Computed values

monoclinic Au₂F₁₂Mg (C2/c) / r2SCAN / distance to the next valence band 0.00 eV
hexagonal Te (P6₃mc) / r²SCAN+rVV10 / distance to the next valence band 0.56 eV
ZnP4O11 (P-1) / r2SCAN / distance to the next valence band 0.00 eV
trigonal CsH₆NaPt (P312) / r2SCAN / distance to the next valence band 0.00 eV
tetragonal KLaS₄ (P4/nbm) / r²SCAN+rVV10 / distance to the next valence band 0.37 eV
orthorhombic GeN₅TaY₂ (Cmc2₁) / r2SCAN / distance to the next valence band 0.08 eV
monoclinic Li₂S₄SnTh (P2/m) / r2SCAN / distance to the next valence band 1.44 eV
monoclinic C₆H₉N₃O₅S (Cc) / r²SCAN+rVV10 / distance to the next valence band 0.00 eV
rhombohedral CdCl₈Cs₃Na₃ (R3̄m) / r²SCAN+rVV10 / distance to the next valence band 0.00 eV
tetragonal Br₅FHfRb₂ (I4mm) / r²SCAN+rVV10 / distance to the next valence band 0.00 eV
tetragonal InLiTe₄Zn₂ (I4̄2m) / r²SCAN+rVV10 / distance to the next valence band 0.00 eV
monoclinic CsFH₃O₃P (P2₁/c) / r²SCAN+rVV10 / distance to the next valence band 0.00 eV